crystal, space group, method, net magnetic moment μ [Bohr magnetons per atom]
Zn3ZrTi2N6, "Pna21, orthorhombic", r2SCANh, 0.0
CuAlO2 (copper aluminum oxide), "Pna21, orthorhombic", DFT (r2SCAN), 0.0